{"compound": "MgCdZn2Se4", "space_group": "I-42m", "system": "substitutional copper impurity at the magnesium site (Cu_Mg), 1 out of 5", "method": "r²SCAN+D3(BJ)-ATM", "net spin moment of the cell [μB]": 1, "largest spin moment on one atom [μB]": 0.318}
{"compound": "MgAl2Se4", "space_group": "I-42m", "system": "substitutional phosphorus impurity at the selenium site (P_Se), 1 out of 20", "method": "MS1", "net spin moment of the cell [μB]": 0.998, "largest spin moment on one atom [μB]": 0.349}
{"compound": "zinc molybdate", "space_group": "C2/m", "system": "substitutional chlorine impurity at the oxygen site (Cl_O) (site 3 of 5), 1 out of 16", "method": "DFT (PBEsol)", "net spin moment of the cell [μB]": 1}
{"compound": "δ-lithium aluminate", "system": "substitutional mercury impurity at the aluminum site (Hg_Al), 1 out of 10", "method": "WC", "net spin moment of the cell [μB]": 1, "largest spin moment on one atom [μB]": 0.231}
{"compound": "zirconium diselenide", "space_group": "P6_3mc", "system": "substitutional antimony impurity at the selenium site (Sb_Se) (site 2 of 2), 1 out of 16", "method": "CAM-B3LYP", "remark": "doubtful", "net spin moment of the cell [μB]": 0.000, "largest spin moment on one atom [μB]": 0.000}
{"compound": "SrCuSF", "space_group": "P4/nmm", "system": "Se substituting for F, 1 in 8", "method": "LDA+U", "remark": "doubtful", "net spin moment of the cell [μB]": 0.000, "largest spin moment on one atom [μB]": 0.000}
{"compound": "ZrS3", "space_group": "P21/m", "system": "Ca substituting for Zr, 1 in 8", "method": "rVV10", "remark": "doubtful: the moment doesn't fit the electron count, so bands are partly filled on this k-mesh", "net spin moment of the cell [μB]": 1.848, "largest spin moment on one atom [μB]": 0.184}
{"compound": "Hf3ZrS6Se2", "space_group": "Pm", "system": "neutral vacant selenium site (Va_Se) (next to 1 Hf and 2 Zr), cell size N_atoms = 24", "method": "DFT-LDA", "remark": "doubtful: the moment doesn't fit the electron count, so bands are partly filled on this k-mesh", "net spin moment of the cell [μB]": 1.709, "largest spin moment on one atom [μB]": 0.242}
{"compound": "CdZn3Sn2O8", "space_group": "R-3m", "system": "neutral vacant tin site (Va_Sn), cell size N_atoms = 28", "method": "r²SCAN+D3(BJ)", "net spin moment of the cell [μB]": 4, "largest spin moment on one atom [μB]": 0.763}
{"compound": "NaHClBr", "space_group": "Cm", "system": "substitutional tellurium impurity at the bromine site (Te_Br), 1 out of 9", "method": "DFT (PBEsol)", "net spin moment of the cell [μB]": 1.003, "largest spin moment on one atom [μB]": 0.425}
{"compound": "lithium magnesium nitride", "space_group": "F-43m", "system": "substitutional lead impurity at the lithium site (Pb_Li), 1 out of 16", "method": "TASK", "remark": "doubtful: the moment doesn't fit the electron count, so bands are partly filled on this k-mesh", "net spin moment of the cell [μB]": 0.773, "largest spin moment on one atom [μB]": 0.098}
{"compound": "V3Al", "space_group": "Pm-3n", "system": "substitutional iridium impurity at the aluminum site (Ir_Al), 1 out of 8", "method": "r2SCAN meta-GGA", "remark": "doubtful", "net spin moment of the cell [μB]": 8.477}
{"compound": "Mg2CdZnSe4", "space_group": "P3m1", "system": "substitutional antimony impurity at the cadmium site (Sb_Cd), 1 out of 4", "method": "r2SCAN meta-GGA", "remark": "doubtful: the moment doesn't fit the electron count, so bands are partly filled on this k-mesh", "net spin moment of the cell [μB]": 0.889, "largest spin moment on one atom [μB]": 0.326}
{"compound": "NaLa2FeO6", "space_group": "R-3", "system": "substitutional manganese impurity at the iron site (Mn_Fe), 1 out of 4", "method": "PBEsol+SOC", "net spin moment of the cell [μB]": 10.96, "largest spin moment on one atom [μB]": 2.321, "largest orbital moment on one atom, in size [μB]": 0.051}
{"compound": "Sr4BiBr5", "space_group": "C2/m", "system": "neutral vacant bromine site (Va_Br) (site 3 of 3), cell size N_atoms = 30", "method": "DFT (PBEsol)", "net spin moment of the cell [μB]": 1, "largest spin moment on one atom [μB]": 0.055}
{"compound": "SrCuCrS3", "space_group": "P2_1/m", "system": "substitutional fluorine impurity at the sulfur site (F_S) (next to 3 Cr), 16.7% F doping", "method": "r2SCAN meta-GGA", "net spin moment of the cell [μB]": 7, "largest spin moment on one atom [μB]": 3.333}